DFT results

Task: estimate the PET-OMat-S (machine-learned potential) result for CrPd12Zn3 (No. 123).
Answer: polycrystalline shear modulus in the Voigt-Reuss-Hill approximation 37.19 GPa, Hill-averaged Young's modulus 102.0 GPa, elastic tensor component C11 154.0 GPa, elastic tensor component C12 121.4 GPa, elastic tensor component C13 122.5 GPa and elastic tensor component C33 150.8 GPa

Q: What does EAM (force field) give for AlPt7 (No. 225)?
A: The polycrystalline shear modulus in the Voigt-Reuss-Hill approximation is 61.67 GPa, the Hill-averaged Young's modulus is 171.6 GPa, the elastic tensor component C11 is 324.5 GPa, the elastic tensor component C12 is 233.6 GPa, the elastic tensor component C44 is 75.67 GPa and the ν_VRH is 0.392.